{"compound": "SiO2 on Si0.5Ge0.5(001) strained to Si", "system": "Si dangling bond (backed by two Si and one Ge, a centre of the Pb family) near the interface, 0.9 Å into the Si0.5Ge0.5 from interface 1, total charge 0, reaction: Si-F + H2O → Si-OH + HF", "method": "r2SCAN", "remark": "one path at one site in one model; not checked against measurements", "TS energy vs. isolated neutral passivated site + H2O(g) [eV]": 0.85, "E_FS relative to isolated neutral passivated site + H2O(g) [eV]": -0.09}